{"formula": "rhombohedral Al₂PBi", "sg": "R3m", "case": "on the lattice of Al2PSb", "xc": "GGA-PBEsol", "calculated band gap [eV]": 0.00}
{"formula": "cubic TiO₂", "sg": "Fm3̄m", "case": "on the lattice of HfO2", "xc": "PBE+U", "calculated band gap [eV]": 1.38, "experiment": "unstrained TiO2 (anatase, I41/amd): band gap 3.2 eV (bulk)"}
{"formula": "cubic BiZrBaNaO₆", "sg": "F4̄3m", "xc": "PBE0@PBE", "calculated band gap [eV]": 3.81}
{"formula": "orthorhombic AlB₂N₃", "sg": "Cmcm", "case": "at 4 GPa", "xc": "rVV10", "calculated band gap [eV]": 2.61}
{"formula": "monoclinic Ti₃SiO₈", "sg": "P2/m", "xc": "GGA-PBE", "calculated band gap [eV]": 1.55}
{"formula": "TaMoSe2S2", "case": "sheet", "xc": "r2SCAN meta-GGA", "calculated band gap [eV]": 0.00}
{"formula": "orthorhombic SnSiO₄", "sg": "Cmmm", "xc": "GGA-PBE", "calculated band gap [eV]": 1.50}
{"formula": "AlB3N4", "sg": "P-43m", "case": "+3% uniaxial strain along [111]", "xc": "GW (G₀W₀@PBEsol)", "calculated band gap [eV]": 4.98}